LaY$_5$Al$_4$ (space group P4/mmm) by MACE-MPA-0 (machine-learned potential) (remark: without LO-TO splitting) -> highest optical phonon frequency at Γ 228 cm^-1
Ba2Cd (space group I4/mmm), (110) surface, 17.8 Å film by HISS -> computed energy band gap 0.00 eV
RhSn4 (space group Ccce), (110) surface, 8.3 Å film by HSE -> computed energy band gap 0.00 eV
V5Mo2 (space group C2/m), (100) surface, 13.4 Å film by GGA-PBEsol -> DOS near E$_F$ (about ±0.2 eV) 1.163 states/eV per atom
In$_3$Se$_4$ (space group R$\bar{3}$m), Ir atom occupying an In lattice site (6-fold site), site fraction 1/12 by rVV10 -> DOS near E$_F$ (about ±0.4 eV) 0.254 states/eV per atom
ZnTe (space group Pmmn), Ga atom occupying a Zn lattice site (site 1 of 2), site fraction 1/12 by PBEsol+D3(BJ) -> computed largest energy gap near the Fermi level 0.788 eV, computed gap between the highest occupied and lowest unoccupied levels 0.000 eV; vs expt.: undoped ZnTe (zinc blende, F-43m): band gap 2.25 eV
Pd2AgSn8 (space group C2/m) by TM -> DOS near E$_F$ (about ±0.4 eV) 0.436 states/eV per atom
VMo2NbO8 (space group Cmmm) by r²SCAN (remark: not the ground state) -> DOS near E$_F$ (about ±0.4 eV) 0.316 states/eV per atom, spin polarization near the Fermi level 14.24 %, largest local magnetic moment (spin contribution) 1.410 μB
Sc3Co2RhPt6 (space group C2/m) by PBEsol+DMFT -> largest local d moment surviving at long times in the paramagnet 1.515 μB, largest instantaneous d-electron local moment 1.822 μB, ratio of the quasiparticle effective mass to the band mass 3.658
Ba6Pd2Zn (space group P-31m), (11-20) surface, 3.9 Å film by GGA-PBEsol -> DOS near E$_F$ (about ±0.2 eV) 1.084 states/eV per atom
Hf$_5$In$_3$ (space group Cmmm), neutral vacant Hf site (site 3 of 3), 32-atom cell, Hf-rich growth conditions by r²SCAN+D3(BJ) -> E$_f$ 1.92 eV
TaRu$_3$Co$_2$Al$_4$ (space group Amm2), (010) face, film thickness 8.4 Å by r²SCAN (remark: doubtful) -> E$_{surf}$ 2.39 J/m2
Nb$_{15}$Ru (space group Pm$\bar{3}$m), neutral vacant Nb site (site 1 of 4), periodic cell with 32 atoms by HISS -> DOS near E$_F$ (about ±0.4 eV) 0.983 states/eV per atom
RuNiCu$_9$Al (space group P3m1), neutral vacant Cu site (next to 8 Cu), pure-element reservoirs, 36-atom supercell by MACE-MPA-0 (machine-learned potential) -> E$_f$ 0.93 eV
LiNbO$_2$ (space group R3m), (11$\bar{2}$0) face, film thickness 5.8 Å by GGA-PBEsol -> ionization potential (IP) 3.08 eV
Ru$_2$Co$_3$Ni$_2$ (space group Cm) by r²SCAN (remark: doubtful) -> ΔH$_f$ 0.13 eV per atom